tetragonal MgN2 [I4/mmm] | DFT (r2SCAN) | ΔH_f: 0.2 eV atom⁻¹
Ba2BiVO6 [R-3] | r2SCAN+rVV10 | ΔH_f: -2.6 eV atom⁻¹
orthorhombic CsBi2ClF6 [Imm2] | r2SCAN+rVV10, under hydrostatic pressure | B (hydrostatic compression): 30 GPa
tetragonal Hf2CoCuSn2 [I-42d] | DFT (r2SCAN) | average volume per atom: 19 Å³/atom
rhombohedral TlAgO2 [R-3m] | r2SCAN+rVV10 | plasmonic quality factor −ε_1/ε_2 at 633 nm: 0.00 | 633 nm reflectivity: 21 % | absolute reflectance anisotropy between polarizations at 633 nm: 5 points
BaSn2Ge4 [Cmcm] | r2SCAN+rVV10 | ΔH_f: -0.2 eV atom⁻¹
distorted-rutile niobium(IV) oxide [I41/a] | DFT (r2SCAN) | high-frequency dielectric constant: 9.73 | wavenumber of the softest optical phonon: 72 cm⁻¹ | maximum zone-center phonon frequency with LO-TO splitting: 777 cm⁻¹ | refractive index for light polarised along the slowest principal axis: 3.13 | maximum principal value of the niobium Born effective charge tensor: 7.85 e; vs measured: electronic permittivity = 7.4 (low-temperature tetragonal, along c, 298 K, IR reflectance oscillator fit)
CuAgZn4 [F-43m] | DFT (r2SCAN) | magnetic moment per atom: 0.0 μB per atom
orthorhombic TaNbO5 [Pmn21] | PBE+D3 | ε_s: 28
LiInO2 [R-3m] | hybrid DFT (HSE06) | average volume per atom: 11 Å³/atom
ZrSeS2 [P21/m] | r2SCAN+rVV10 | density ρ: 4.49 g/cm^3 | energy relative to competing phases: -4 meV per atom | cohesive energy per atom: 5.10 eV atom⁻¹
tetragonal Pd6In2B [P4/mmm] | DFT (r2SCAN) | density ρ: 10.61 g/cm^3 | cohesive energy per atom: 4.42 eV atom⁻¹ | density of states at the Fermi energy: 0.369 per eV per atom
orthorhombic Ag3AuSe2 [Cmme] | DFT (r2SCAN) | r2SCAN-calculated ε_inf: 6.78
orthorhombic YIrC2 [Amm2] | DFT (r2SCAN) | magnetic moment per atom: 0.0 μB per atom
rhombohedral Ca2MgTeO6 [R-3] | hybrid DFT (HSE06) | calculated band gap E_g: 5.1 eV
triclinic YBr4O(ClO2) [P-1] | r2SCAN+rVV10 (remark: without LO-TO splitting) | ω_max(Γ): 909 cm⁻¹
titanite (calcium titanosilicate) [C2/c] | G0W0@r2SCAN | calculated direct–fundamental quasiparticle gap difference (G₀W₀, electron–hole interaction neglected): 0.08 eV
KYS2 [R-3m] | DFT (r2SCAN) | r2SCAN-calculated ε_inf: 4.42
tetragonal CsPdH4 [P4/mmm] | r2SCAN+rVV10 | ΔH_f: -0.2 eV atom⁻¹
hexagonal ReZn [P-6m2] | DFT-PBEsol | average volume per atom: 14 Å³/atom
RbMgH3 [Pm-3m] | G0W0 with the Bethe-Salpeter equation (from r2SCAN) | lowest G₀W₀-BSE excitation energy at Q = 0: 6.30 eV | calculated E_b of the optical-gap exciton: 0.60 eV
trigonal Ba3SrNb2O9 [P-3m1] | r2SCAN+rVV10 | density ρ: 5.95 g/cm^3 | energy relative to competing phases: -18 meV per atom | cohesive energy per atom: 6.43 eV atom⁻¹
rhombohedral Cd5Te4Cl2 [R3m] | r2SCAN+rVV10, averaged at 300 K | direction-averaged hole mass: 0.85 m0
hexagonal LiBa(CO3)F [P-6] | DFT (r2SCAN) (remark: without LO-TO splitting) | ω_max(Γ): 1437 cm⁻¹
tetragonal LiIBr2 [P42/m] | r2SCAN+D4 | average volume per atom: 36 Å³/atom
Ba2B3S6F [P-6c2] | hybrid DFT (HSE06) | average volume per atom: 28 Å³/atom
Cs2Rb2(N3)3Br [Pn-3] | DFT (r2SCAN) | density ρ: 3.34 g/cm^3 | energy relative to competing phases: 18 meV per atom | cohesive energy per atom: 3.81 eV atom⁻¹
monoclinic Ba5Hf3Sb2O15 [C2/m] | hybrid DFT (HSE06) | calculated band gap E_g: 3.3 eV
Y2AgHg3 [Pmm2] | r2SCAN+rVV10 | magnetic moment per atom: 0.0 μB per atom
orthorhombic K2Na4Te5 [Immm] | DFT (r2SCAN) | average volume per atom: 33 Å³/atom
monoclinic KTlO [C2/m] | HSE06, on the structure from r2SCAN+rVV10, of the electrons alone, at long wavelengths | HSE06 refractive index: 2.134 | birefringence Δn calculated with HSE06: 0.253
Rb2SiF6 [Fm-3m] | DFT (r2SCAN) | calculated band gap E_g: 8.3 eV